Computed values

| formula | system | method | remark | O 1s BE (vs. E_vac of the adsorbate-free surface, one-point calibration to experiment) [eV] | ΔBE(O 1s) vs. the substrate peak [eV] |
|---|---|---|---|---|---|
| monoclinic HfO2(-111) hydroxylated to 2.3 bridged and 2.3 terminal OH groups/nm² | surface O atom (bonded to H and Hf, and to Al of the adsorbate; 0.4 Å above the adsorbate-free surface's top heavy atom) beside intact adsorbed AlHMe2, coverage 0.76 per nm² | HSE06 ΔSCF on r2SCAN+rVV10 geometries | its lab check passed, but had no case like this; a bond of the surface opens | 537.11 | 1.91 |
| silanol-terminated SiO2 (α-cristobalite, (101) face) with 4.9 single ≡Si–OH sites per nm² | O atom (in C4H10InO3; bonded to 2 O) of the adsorbed product of the step O-InEt2* + O3 → O-InEt(OOOEt)* (earlier: InEt3 binds at O-H and loses Et as C2H6), coverage 0.61 per nm² | HSE06 ΔSCF on r2SCAN+rVV10 geometries | its lab check passed, but had no case like this; the product may have lower forms | 540.41 | 2.46 |
| hydroxylated m-ZrO2(-111) slab with 4.5 bridge-bonded OH per nm² of surface | surface O atom (bonded to Zr, and to Hf of the adsorbate; 0.6 Å above the adsorbate-free surface's top heavy atom) beside the adsorbed product of the step O-H* + O-Hf(NEtMe)3* → (O)2Hf(NEtMe)2* + HNEtMe (earlier: Hf(NEtMe)4 binds at O-H and loses NEtMe as HNEtMe), coverage 0.75 per nm² | HSE06 ΔSCF on r2SCAN+rVV10 geometries | its lab check passed, but had no case like this; the product may have lower forms | 533.51 | -1.12 |